Calculated properties

CuAlSiSe4 (space group I-4), -3% biaxial strain in the (001) plane / DFT-LDA / E(ε) − E(0) 10.81 meV/atom / mean biaxial stress (tension positive) -2.796 GPa
AlBN2 (space group Cm), +0.5% biaxial strain in the (001) plane / DFT (PBE) / E(ε) − E(0) 0.643 meV/atom / mean biaxial stress (tension positive) 2.538 GPa
Ag2Cu3Se4 (space group No. 215), +0.8% biaxial strain in the (001) plane / DFT-LDA / E(ε) − E(0) 0.349 meV/atom / mean biaxial stress (tension positive) 0.277 GPa
ScVAs2 (space group No. 166), +1.6% biaxial strain in the (0001) plane / PET-OMat-S (machine-learned potential) / E(ε) − E(0) 3.109 meV/atom / mean biaxial stress (tension positive) 1.666 GPa
InGaN2 (space group No. 8), -4.5% uniaxial strain along [001], other dimensions held / GFN1-xTB (tight binding) / E(ε) − E(0) 13.59 meV/atom / uniaxial normal stress (compression negative) -6.539 GPa
Fe3Pt2Ni3 (space group No. 47), -1% biaxial strain in the (010) plane / EAM (force field) / E(ε) − E(0) 0.996 meV/atom / mean biaxial stress (tension positive) -1.416 GPa
PdNiSi2 (space group No. 11), +0.75% biaxial strain in the (001) plane / PET-MAD-S 1.6 (machine-learned potential) / E(ε) − E(0) 1.095 meV/atom / mean biaxial stress (tension positive) 1.729 GPa
ZrSnS4, sheet, +2.4% uniaxial strain in its plane, at right angles to a shortest lattice vector, other dimensions held / rev-vdW-DF2 / E(ε) − E(0) 3.904 meV/atom / uniaxial stress as force per unit width (positive for tension) 1.287 N/m